Calculated properties

## Ni$_2$YCaAs$_2$ in P$\bar{3}$m1, zirconium substituting for calcium, site fraction 1/4
DFT-r2SCAN results
substitution energy E$_{sub}$: 0.31 eV

## Cr2B in I4/mcm, Te substituting for B, 1 in 8
DFT-HSE06 results
substitution energy E$_{sub}$: 6.97 eV

## Sc4TiAs5 in I4/m, (110) surface, 11.9 Å film
DFT-PBEsol results
mean density of states in a window of roughly ±0.2 eV centred on E$_F$: 0.294 states/eV per atom

## PtZn4Co4 in Cm
PET-OMat-S (machine-learned potential) results
ΔH$_f$: -0.04 eV/atom